Cd4MnTe5 in Imm2 / MACE-MPA-0 (machine-learned potential) / E$_{f}$: -0.4 eV atom⁻¹
Ta$_{6}$NbC$_{7}$ in Immm / r²SCAN+SOC / electronic density of states near the Fermi level (within about 0.4 eV): 0.308 states/eV per atom